Calculated properties

Task: estimate the DFT-r2SCAN result for an In atom (neighbours O at 2.04, 2.25 and 2.36 Å; H at 1.92 Å; nearest metal In at 3.30 Å; 1.8 Å from the defect) with the most spin in its sphere at an O vacancy holding one H (charge 0; as H on metal; the missing O was bonded to 2 In and 1 Zn; nearest metals In at 1.8 Å, In at 2.0 Å, In at 2.6 Å, Ga at 3.2 Å and Ga at 3.3 Å) in a-InGaZnO4 cooled at a rate of 270 × 10¹² K/s (remark: not checked against measurements; a learned potential made the glass; this method's Ga and In couplings were 30 to 70% too small in two measured radicals; the isotropic part lacks core polarization; this form is never the stable one in HSE06).
Answer: isotropic ¹¹⁵In HFCC 4224 MHz, smallest-magnitude principal value of the ¹¹⁵In hyperfine tensor 4128 MHz, principal value of A(¹¹⁵In) with the second-largest magnitude 4131 MHz and principal hyperfine parameter A_ii of ¹¹⁵In (largest in magnitude) 4415 MHz